compound; symmetry; theory; result
triclinic VO(HPO₄)·4H₂O; P1̄, no. 2; r2SCAN+U+rVV10; "effective density of states at the valence band edge at 300 K 4.4e+20 cm^-3; E(VB) − E(VB−1) in the spin channel of the valence-band maximum 0.00 eV; energy separation between the spin-up and spin-down valence-band maxima 1.70 eV"
monoclinic TiCr₂Na₃Te₆; C2/m, no. 12; r2SCAN+rVV10; "effective density of states at the valence band edge at 300 K 2.9e+19 cm^-3; E(VB) − E(VB−1) in the spin channel of the valence-band maximum 0.40 eV; energy separation between the spin-up and spin-down valence-band maxima 0.29 eV"
monoclinic Sr₂VO₉P₂; Cc, no. 9; r2SCAN+U; "effective density of states at the valence band edge at 300 K 6.9e+20 cm^-3; E(VB) − E(VB−1) in the spin channel of the valence-band maximum 0.02 eV; energy separation between the spin-up and spin-down valence-band maxima 0.96 eV"
monoclinic Li₂MoP₂O₈; Cc, no. 9; r2SCAN+U; "effective density of states at the valence band edge at 300 K 2.2e+20 cm^-3; E(VB) − E(VB−1) in the spin channel of the valence-band maximum 0.00 eV; energy separation between the spin-up and spin-down valence-band maxima 1.43 eV"
CsYCoBr6; C2; r2SCAN+U+rVV10; "effective density of states at the valence band edge at 300 K 2.4e+20 cm^-3; E(VB) − E(VB−1) in the spin channel of the valence-band maximum 0.01 eV; energy separation between the spin-up and spin-down valence-band maxima 0.12 eV"
triclinic VNbF₆; P1̄, no. 2; r2SCAN+U; "effective density of states at the valence band edge at 300 K 3.5e+20 cm^-3; E(VB) − E(VB−1) in the spin channel of the valence-band maximum 0.49 eV"
monoclinic Pt₂CuCa₇O₁₂; C2, no. 5; r2SCAN meta-GGA; "effective density of states at the valence band edge at 300 K 2.2e+20 cm^-3; E(VB) − E(VB−1) in the spin channel of the valence-band maximum 0.04 eV; energy separation between the spin-up and spin-down valence-band maxima 0.03 eV"
rhombohedral NpIn₂TlBr₆; R3, no. 146; r2SCAN+rVV10; "effective density of states at the valence band edge at 300 K 8.3e+20 cm^-3; E(VB) − E(VB−1) in the spin channel of the valence-band maximum 0.08 eV; energy separation between the spin-up and spin-down valence-band maxima 0.87 eV"
triclinic CrAgF₆; P1̄, no. 2; r2SCAN+U; "effective density of states at the valence band edge at 300 K 3.3e+20 cm^-3; E(VB) − E(VB−1) in the spin channel of the valence-band maximum 0.18 eV; energy separation between the spin-up and spin-down valence-band maxima 0.40 eV"
KAg2UCl8; P-1; r2SCAN+U; "effective density of states at the valence band edge at 300 K 2.8e+20 cm^-3; E(VB) − E(VB−1) in the spin channel of the valence-band maximum 0.49 eV; energy separation between the spin-up and spin-down valence-band maxima 0.02 eV"
triclinic Eu₂(C₂O₄)(HPO₃)₂·4H₂O; P1̄, no. 2; r2SCAN meta-GGA; "effective density of states at the valence band edge at 300 K 3.5e+20 cm^-3; E(VB) − E(VB−1) in the spin channel of the valence-band maximum 0.01 eV; energy separation between the spin-up and spin-down valence-band maxima 0.14 eV"
monoclinic FeHF₄; C2/c, no. 15; r2SCAN+U+rVV10; "effective density of states at the valence band edge at 300 K 8e+20 cm^-3; E(VB) − E(VB−1) in the spin channel of the valence-band maximum 0.01 eV"